{"formula": "Ca3Y2Si3O12", "sg": "Ia-3d", "xc": "r2SCAN", "maximum phonon frequency [cm⁻¹]": 978, "⟨ωph⟩ [cm⁻¹]": 420, "equivalent Debye temperature for the first phonon frequency moment [K]": 807, "widest gap in the phonon density of states [cm⁻¹]": 203, "zero-point energy (ZPE) [meV per atom]": 78.2, "cV(298 K) [J/g·K]": 0.616}
{"formula": "stannite Cu2ZnSiSe4", "xc": "r2SCAN", "maximum phonon frequency [cm⁻¹]": 417, "highest zone-center longitudinal optical phonon frequency [cm⁻¹]": 417, "⟨ωph⟩ [cm⁻¹]": 173, "equivalent Debye temperature for the first phonon frequency moment [K]": 332, "widest gap in the phonon density of states [cm⁻¹]": 153, "zero-point energy (ZPE) [meV per atom]": 32.2}